DFT results

Crystal	Symmetry	Case	Functional	Remark	Result
Fe4CoPt3	P4/mmm	-	HSE06 hybrid DFT	-	net magnetic moment μ 2.1 μ_B/atom
TiNi$_2$Si$_6$	P-3m1	-	vdW-DF-C09	-	electronic density of states near the Fermi level (within about 0.2 eV) 0.400 states/eV per atom
Pd$_3$Zn$_8$	C2/m	-	r2SCAN meta-GGA	without LO-TO splitting	highest Γ-point phonon frequency 203 1/cm
Cd$_2$BiCl	R3m	-	WC	-	volume 34 A^3/atom
cesium oxide	R-3m	-	SCAN	-	calculated E$_g$^dir 1.925 eV
zirconium germanate	I4$_1$/a	sheared by +4.5% between the [100] and [001] axes	vdW-DF	doubtful	electron effective mass 1.02 m₀
UPtIn	P-62m	-	DFT-LDA	-	electronic density of states near the Fermi level (within about 0.2 eV) 2.200 states/eV per atom; spin polarisation in the vicinity of the Fermi level 80.98 %; max. atomic spin moment m$_s$ 1.837 Bohr magnetons
ordered Mg$_{0.6}$Hg$_{0.4}$Te	I-4m2	-	PET-MAD-S 1.6 (machine-learned potential)	-	bulk elastic modulus 36 GPa
AuCd$_2$InSe$_4$	I-42m	-	MS0	-	heat of formation -0.4 eV atom⁻¹
VPtAl	P6$_3$/mmc	AFM stacking of FM (10-10) layers	r2SCAN meta-GGA	doubtful	max. atomic spin moment m$_s$ 2.051 Bohr magnetons
Sc$_2$Co$_2$Al	Immm	-	DFT (PBEsol)	-	electronic density of states near the Fermi level (within about 0.2 eV) 0.808 states/eV per atom; shear modulus (VRH average) 41.73 GPa; modulus of elasticity (Hill average) 112.7 GPa; ν$_{VRH}$ 0.350; longitudinal acoustic velocity (polycrystalline average) 5.965 km/s; polycrystalline transverse sound velocity 2.867 km/s
SmAuO3	Pm-3m	-	PBEsol+SOC	doubtful	electronic density of states near the Fermi level (within about 0.2 eV) 1.793 states/eV per atom